DFT results

## OH/NH-covered β-Si3N4(0001), with 6.0 OH nm⁻² and 6.0 NH nm⁻², tetrakis(dimethylamido)hafnium adsorbed on a full inhibitor layer of bis(dimethylamino)dimethylsilane (bound by SiMe2(NMe2)2 + H* → SiC4H12N* + C2H7N; 2.0 per nm²), 1.50 nm² cell, gas at 10 Pa
transition-state theory on optB88-vdW//r²SCAN+rVV10 results
remark: not checked against measurements; the slab has a lower form; with estimated vibrations
log10 of the equilibrium fractional coverage by the intact molecule at 250 °C, ignoring reactions: -8.4

## Rh(CH2CHCHCH2)_ads → Rh_ads + CH2CHCHCH2_ads on rhodium (111)
optB88-vdW//rev-vdW-DF2 results
remark: this method puts whole depositions too far uphill
ΔE of reaction with adsorbates at infinite separation: 0.14 eV

## zinc-blende InSb in F-43m, Cr on In's site
DD-RSH-CAM results
shortest Cr–Sb separation, defect charge 0: 2.72 angstrom
Cr off-site displacement, q = 0: 0.01 angstrom
shortest Cr–Sb separation, defect charge -1: 2.73 angstrom
Cr off-site displacement, q = -1: 0.05 angstrom

## 2H-molybdenum disulphide, chromium interstitial (Cr_i)
r²SCAN+rVV10 with HSE06 band edges results
remark: a lower state may be missing; a further charge may be stable
q_min (lowest stable charge state): 0.00 e

## TiAlN2 in I41/amd, Na migration by the interstitial mechanism, an ordered alloy
r2SCAN results
QB(Na, TS) from Bader charge analysis: 0.71 e
local magnetic moment on Na in the transition state: 0.0 μ_B
V_rel (saddle point): 19.9 Å³
shortest Na-N interatomic distance at the saddle point: 1.95 angstrom
shortest Na-Ti interatomic distance at the saddle point: 2.14 angstrom
shortest Na-Al interatomic distance at the saddle point: 2.20 angstrom

## gaseous IrBr(CO)3, name: bromotricarbonyliridium
ωB97M-V//ωB97X-D3(BJ) results
proportion of C 2p character in the extra electron's orbital in the optimised anion structure: 47 %
proportion of O 2p character in the extra electron's orbital in the optimised anion structure: 19 %
proportion of Ir 5d character in the extra electron's orbital in the optimised anion structure: 13 %
proportion of Br 4p character in the extra electron's orbital in the optimised anion structure: 6 %
proportion of C 2s character in the extra electron's orbital in the optimised anion structure: 5 %
fraction of the relaxed anion's excess-electron orbital outside the occupied free-atom shells: 10 %

## HfO2 (polar orthorhombic Pca2₁) doped with Mg on 3.12% of the cation sublattice and charge-balanced by vacancies on 1.56% of O sites, (001) film at 0% biaxial strain, one quasi-random Hf31MgO63 cell, single domain, axis 1 the long one and 3 along the polarization as counted from fluorite
r²SCAN+rVV10 results
remark: not checked against measurements
effective piezoelectric coefficient d33,f of a clamped film along the film normal: -3.10 pm/V

## bare W(110) slab, reaction Mo(PhEt)2 → C16H19Mo* + H* (by C-H scission; Mo(PhEt)2 = bis(ethylbenzene)molybdenum) at a full inhibitor layer of butanethiol (bound by BuSH → C4H9* + S* + ½ H2; 2.7 per nm²), less one molecule per cell,, 1.48 nm² cell
rev-vdW-DF2//r²SCAN+rVV10 results
remark: not checked against measurements; a structure isn't fully relaxed
transition-state energy relative to the separated reactants: -0.65 eV
change in transition-state energy due to the inhibitor (inhibited − uninhibited, most favorable site on each): 2.60 eV
energy of the adsorbed products relative to the separated reactants: -1.56 eV

## substitutional N at the O site in a-InGaZnO with In:Ga:Zn = 1:1:4, at an O site originally bonded to Zn at 1.91 Å, Zn at 1.95 Å, Zn at 1.96 Å, In at 2.18 Å
HISS results
remark: a learned potential made the glass; not checked against measurements, and a related check on crystals missed; one site in one model
(+/-) defect level below the bottom of the conduction band: 1.31 eV
(+/-) defect level above the top of the valence band: 1.97 eV

## Li-Lu-Sn compound LiLuSn in No. 186, r2SCAN structure
r²SCAN+SOC + Boltzmann transport with a constant mean free path results
remark: the same calculation in r2SCAN missed its lab check; a component's sign depends on the scattering that is assumed
low-field ordinary Hall constant at 295 K for a field applied along the a direction (positive if hole-like): -1.08 ×10⁻¹⁰ m³/C
RH (ordinary, B → 0, B ∥ c, T = 295 K, negative if electron-like): 3.00 ×10⁻¹⁰ m³/C
orientation-averaged normal Hall coefficient at 295 K (low field, negative for n-type conduction): 0.281 ×10⁻¹⁰ m³/C

## organosilicate glass (SiCOH) with two methyl groups to three Si (modelled as Si27C18O45H54), reaction Si-CH3 + H2S → Si-SH + CH4 of one molecule with one Si-CH3 bond, at one 1.83 Å bond picked for a low transition state, with the attacked Si bonded to 3 O and 1 C, and the leaving C to 3 H and 1 Si at angles of 111°, 111° and 111° to the bond
transition-state theory on r²SCAN+rVV10 results
remark: not checked against measurements; the glass is a bond-switching model; no tunnelling or back reaction
decadic logarithm of the kinetic prefactor in s⁻¹ with the zero-point vibrational term at 25 °C: 12.8
log10 rate coefficient (s⁻¹, molecule already at the bond, 400 °C): -4.1
lg r at 400 °C (reaction frequency r per bond in s⁻¹, gas uptake equilibrated at 1 bar): -10.4
decadic logarithm of the kinetic prefactor in s⁻¹ with the zero-point vibrational term at 400 °C: 12.2
log10 rate coefficient (s⁻¹, molecule already at the bond, 900 °C): 2.7
lg r at 900 °C (reaction frequency r per bond in s⁻¹, gas uptake equilibrated at 1 bar): -3.7

## β-gallium(III) oxide, nitrogen interstitial (N_i), in its lowest form at each charge
HSE06 results
remark: the supercell may bias an open shell's anisotropy; not checked against measurements
minimum eigenvalue of the elastic dipole tensor P(q = +1), electron chemical potential at the VBM (positive for a defect that expands the host): 8.8 eV
elastic dipole P_mid (intermediate eigenvalue, positive for outward expansion of the crystal), charge +1, EF = VBM: 10.6 eV
maximum eigenvalue of the elastic dipole tensor Pij for q = +1 and EF = E_VBM (positive = expansive): 20.9 eV

## dissociative attachment of a free electron to VCl3I (gas phase, products VCl2I⁻ and Cl)
PBE0-D3(BJ)//ωB97X-D3(BJ) results
remark: not checked against measurements
thermodynamic threshold energy at 0 K: 0.01 eV

## process e⁻ + GeH2(OH2) → GeH2⁻ + H2O (DEA, gas phase)
CCSD(T)//ωB97X-D3(BJ) results
remark: not checked against measurements
thermodynamic threshold energy at 0 K: -0.62 eV

## Ru impurity at the Sigma 11 (113) symmetric tilt boundary about [1-10] in fcc Cu, substituting on the most compressed Cu site, one solute atom per 0.85 nm²
r2SCAN results
remark: this method missed its lab check
ΔE_seg (bulk Cu substitutional reference, negative = exothermic segregation): 0.07 eV

## gaseous SnF4(NMe3), name: tetrafluoro(trimethylamine)tin
B2GP-PLYP-D3(BJ)//ωB97X-D3(BJ) results
remark: not checked against measurements
vertical ionization potential: 11.49 eV
AIE (cation is a loosely bound fragment complex): 9.01 eV
vertical EA: 0.03 eV
electron affinity E(optimized neutral) − E(optimized anion): 1.37 eV
VDE of the anion: 2.90 eV

## amorphous gallium-zinc oxide (1:1 Ga:Zn), Zn atom (bonded to 4 O at 1.88 to 2.13 Å), defect-free, quenched sample 1
r2SCAN results
remark: such values missed their lab check; a learned potential made the glass
⁶⁷Zn quadrupolar coupling constant C_Q: 25.4 MHz
quadrupole asymmetry parameter η: 0.72

## molybdenum mononitride in No. 62, silicon at the molybdenum position (Si_Mo)
r2SCAN results
remark: not checked against measurements; the perfect host can distort, which makes this less sure; may not be converged with the cell's size
Si impurity formation energy, referenced to bulk Si and bulk Mo: 1.91 eV

## the reaction Me-amd* → CH3NC(CH2)NCH3* + H* on Si-terminated NiSi2(111), Me-amd: N,N'-dimethylacetamidinate
harmonic transition-state theory on RPBE//rev-vdW-DF2 results
log10 kf(200 °C) in s⁻¹: 2.1
log10 kf(300 °C) in s⁻¹: 3.9
log10 kf(400 °C) in s⁻¹: 5.2
log10 of the reverse reaction rate per site in s⁻¹ at unit coverages and 300 °C: 7.2

## silicon in No. 227, In_Si at the (111) intrinsic stacking fault, charge 0, with its carrier, as in a heavily doped crystal
HSE06 on r²SCAN geometries (VASP) results
remark: not checked against measurements; the cell has little or no gap
ΔE_seg (site adjacent to the fault plane, nearest position, negative = segregation favored): -0.197 eV

## low-density a-InGaZnO4 (ρ = 5.53 g/cm³), O atom (bonded to 2 In and 1 Zn; 3.15 Å from the defect) at an O vacancy (charge +2; the missing O was bonded to 3 In and 1 Ga; nearest metals In at 1.7 Å, Ga at 2.5 Å, In at 2.5 Å, In at 2.6 Å and Zn at 3.0 Å)
HSE06 on r²SCAN geometries results
remark: such values missed their lab check; a learned potential made the glass; includes a lasting rearrangement of the glass
¹⁷O quadrupole coupling constant (C_Q): 3.94 MHz

## gas-phase dissociation Ru(C4H6)(CO) → Ru(CO) + 1,3-C4H6, ligand: butadiene
B2GP-PLYP-D3(BJ)//ωB97X-D3(BJ) results
remark: not checked against measurements
BDE at 0 K: 2.83 eV

## amorphous Si40C44H60 (SiC:H, [H] = 42 at.%), one Ar atom, at one cell's lowest site, centred 2.14 Å from the nearest atom of the undisturbed glass, closest contact Ar to H 2.22 Å
r²SCAN+rVV10 results
remark: not checked against measurements; the glass is a bond-switching model
dissolution energy (referenced to the free gas, negative if favorable): 0.35 eV
change in zero-point energy on dissolution: 0.03 eV

## zero-bias junction of FE HfO2(001) (Pca2_1) with N-terminated VN(111) on both sides, 8 cation planes thick, rock-salt VN strained to fit the film, abrupt single-domain model, polarization counted from cubic fluorite, planes counted from the interface that the polarization points away from
r²SCAN+rVV10 results
remark: not checked against measurements; an electrode reconstructed
mean Bader charge per cation in cation plane 1: 2.62 e
mean Bader charge per cation in cation plane 2: 2.65 e
mean Bader charge per cation in cation plane 3: 2.65 e
mean Bader charge per cation in cation plane 4: 2.65 e
mean Bader charge per cation in cation plane 5: 2.66 e
mean Bader charge per cation in cation plane 6: 2.66 e

## Ir(111), with a quarter layer of O in fcc hollows (2×2), Si atom (in H4NSi3; bonded to H and N, and to 2 Ir of the surface) of reacted trisilylamine (split into H4NSi3 (on Ir and O) and 5 × H (on Ir)), coverage 0.98 per nm²
PBEsol ΔSCF on r²SCAN+rVV10 geometries results
remark: not checked against measurements; other products may be lower
Si 2p3/2 core-electron binding energy shift (ΔCEBE) relative to Si attached to 3 H and N in an isolated SiH3(NSi2H6) molecule, once the adsorbate-free surface's work function is added: -0.83 eV

## dissociation of RuCl2 into RuCl and Cl in the gas phase
PBE0-D3(BJ)//ωB97X-D3(BJ) results
remark: not checked against measurements
BDE at 0 K: 4.00 eV

## isolated neutral F–Pt atom pair, lowest electronic state found, spin-unrestricted
scalar-relativistic r²SCAN results
number of spin-up minus spin-down electrons with the atoms 1.2 Å apart: 1
number of spin-up minus spin-down electrons with the atoms 1.3 Å apart: 1
number of spin-up minus spin-down electrons with the atoms 1.4 Å apart: 1
number of spin-up minus spin-down electrons with the atoms 1.5 Å apart: 1
number of spin-up minus spin-down electrons with the atoms 1.6 Å apart: 1

## bare RuAl(110), C atom (bonded to 3 H and C; 4.0 Å above the adsorbate-free surface's top heavy atom) of intact adsorbed Si(OEt)4, coverage 1.00 per nm²
RPBE ΔSCF on r²SCAN+rVV10 geometries results
remark: not checked against measurements; at best metastable, as a reacted form is lower; the hole is probably overscreened in this small cell; a charge-transfer final state, so the main line may lie higher
core-level C 1s binding-energy shift (relative to C bonded to 3 H and C in gaseous Si(OEt)4, after adding the adsorbate-free surface's work function): -0.72 eV

## Mo in place of one Co atom 3.0 Å below the Co/Si-terminated CoSi(100) surface
rev-vdW-DF2 results
h_Mo above the clean-surface top atomic plane: -3.00 angstrom
off-site relaxation distance of molybdenum: 0.06 angstrom
shortest d(Mo–Si): 2.38 angstrom
shortest d(Mo–Co): 2.69 angstrom
partial charge on Mo from Bader analysis: 0.05 e
largest shift in a host atom's position: 0.19 angstrom

## the gas-phase dissociative ionization e⁻ + SiFClBr2 → SiFBr2 + Cl⁺ + 2 e⁻
ωB97M-V//ωB97X-D3(BJ) results
remark: not checked against measurements
thermodynamic threshold energy at 0 K: 17.73 eV

## cubic Sc2O3 in Ia-3, Ti on Sc's site, on the 8a site with 6 O neighbours at a mean 2.12 Å
G0W0@r²SCAN + r²SCAN relaxation energies results
remark: less sure for a partly filled d or f shell; the host's gap may be too narrow; not converged with the cell's size; not checked against measurements
(+/0) defect level above the top of the valence band: 4.00 eV

## the reaction Pt(MeCp)(CH3)3(g) + H2(g) → Pt(s) + cyclo[C(CH2)CHCHCHCH](g) + 3 CH4(g)
CCSD(T) with measured sublimation enthalpies results
ΔH_298K for the reaction: -2.04 eV